Calculated properties

Compound, Symmetry, System, Functional, out-of-plane strain ε_⊥ for the (001) orientation [%]
Bi₄KRb₃Sr₄, "I4mm, No. 107", biaxially strained by +2.4% in the (001) plane, hybrid DFT (HSE06), -2.244